1. GaB2As3 (Cm), neutral As vacancy (3-fold site), 30-atom cell, from the pure elements: DFT-PBEsol (remark: doubtful: it includes the strain energy of another functional's geometry) formation energy E<sub>f</sub> 2.29 eV
2. ordered Ge<sub>0.1</sub>Si<sub>0.9</sub> (Cm), neutral Li at an interstitial site, supercell of 30 atoms, under silicon-rich conditions: DFT (r2SCAN) formation energy E<sub>f</sub> 0.37 eV
3. AgInSe2 (P4/nmm), neutral Ag vacancy, 32-atom cell, from the pure elements: DFT-PBEsol (remark: doubtful) formation energy E<sub>f</sub> 0.41 eV
4. wurtzite CdTe, neutral Cd self-interstitial, supercell of 36 atoms, under cadmium-rich conditions: MACE-MPA-0 (machine-learned potential) formation energy E<sub>f</sub> 1.26 eV
5. K<sub>3</sub>P (P6<sub>3</sub>/mmc), neutral vacant K site (9-fold site), supercell of 24 atoms, under potassium-rich conditions: PET-OMat-S (machine-learned potential) formation energy E<sub>f</sub> 0.79 eV
6. ordered GaSb<sub>0.5</sub>As<sub>0.5</sub> (P-4m2), neutral Sb on the As site, vs. pure elements, 32 atoms/cell: DFT (LDA) formation energy E<sub>f</sub> 0.35 eV
7. ordered In<sub>0.25</sub>Ga<sub>0.75</sub>As (P-4m2), neutral In self-interstitial, vs. pure elements, 32 atoms/cell: BLYP (remark: doubtful: it includes the strain energy of another functional's geometry) formation energy E<sub>f</sub> 4.47 eV
8. WTaS<sub>3</sub>Te (P3m1), neutral vacant W site, vs. pure elements, 24 atoms/cell: optB88-vdW formation energy E<sub>f</sub> 2.66 eV